DFT results

At the r2SCAN+rVV10 level, a rearranged form of bare monoclinic ZrO2(001), after adsorbing 0.9 HF per nm² (1.07 nm² cell) (remark: from a provisional projection) shows a baseline mean ICOHP per surviving Zr–O back bond, prior to modification, surface Zr that goes on to bond 1 added F of -4.78 eV and an average Zr-O back-bond ICOHP after surface modification (unbroken bonds, surface Zr with 1 added F) of -4.34 eV.

According to r2SCAN+rVV10, initially bare tetragonal SrTiO3(001), SrO-ended, after adsorbing 2.5 HF per nm² (1.21 nm² cell) (remark: from a provisional projection) has a baseline mean ICOHP per surviving Sr–O back bond, prior to modification, surface Sr that goes on to bond 1 added F of -0.63 eV and an average Sr-O back-bond ICOHP after surface modification (unbroken bonds, surface Sr with 1 added F) of -0.56 eV.

According to r2SCAN+rVV10, initially clean anatase TiO$_2$(001) after substitution of 3.1 O atoms per nm², each by 2 Cl (1.28 nm² cell) (remark: a rebuilt layer, which a real surface needn't reach; from a provisional projection; the starting surface has a lower form) has a baseline mean ICOHP per surviving Ti–O back bond, prior to modification, surface Ti that goes on to bond 1 added Cl of -4.59 eV and an average Ti-O back-bond ICOHP after surface modification (unbroken bonds, surface Ti with 1 added Cl) of -4.67 eV.